Computed values

r2SCAN meta-GGA run on amorphous indium-zinc oxide (5:1 In:Zn), O atom (bonded to 3 In and 1 Zn; 3.26 Å from the defect) at an O vacancy holding two H (charge +2; as one H on metal and a hydroxyl; the missing O was bonded to 4 In and 1 Zn; nearest metals Zn at 2.0 Å, In at 2.3 Å, In at 2.6 Å, In at 2.7 Å and In at 2.8 Å) (remark: not checked against measurements; a learned potential made the glass; without the cell's charged background, about 0.2 eV higher per unit of positive charge; with the core hole its sign may differ) finished: initial-state oxygen 1s core-electron binding energy minus its mean value in the film without defects = 0.03 eV, O 1s binding energy shift without final-state effects, relative to the same atom in the absence of the defect = 0.17 eV
optB88-vdW//rev-vdW-DF2 run on the reaction TiBr4* → TiBr3* + Br* on Si-terminated C54-TiSi2(111) precovered with 8.8 Br per nm², 1.36 nm² cell (remark: the same calculation in rev-vdW-DF2 missed its lab check on clean surfaces' barriers; the layer has a lower arrangement that the search missed; the barrier may be too high, as the path starts above the reactants' lowest state; the surface itself rearranges; the layer rearranges into a higher form than its reference, and a lower one may exist; the search may have missed a lower arrangement of the layer; may include a further rebuilding of the surface; the layer is metastable; DFT didn't follow the whole path; it binds differently on the clean surface) finished: transition-state destabilisation relative to the clean surface, both energies referenced to the gas (positive = less stable) = 2.91 eV